Calculated properties

Task: estimate the r2SCAN meta-GGA result for the N_O defect in a-In-Ga-Zn-O with a cation ratio of In:Ga:Zn = 3:1:2 (charge +1, as N bonded to an O, with O bonded to Ga at 2.00 Å, Zn at 2.03 Å, and N bonded to Zn at 1.93 Å, In at 2.19 Å, In at 2.26 Å) (remark: a learned potential made the glass).
Answer: O-N bond length 1.480 Å, highest harmonic wavenumber of the defect's atoms, with the host held 833 cm-1, Bader charge of that O -0.88 e and Bader charge of that N -0.85 e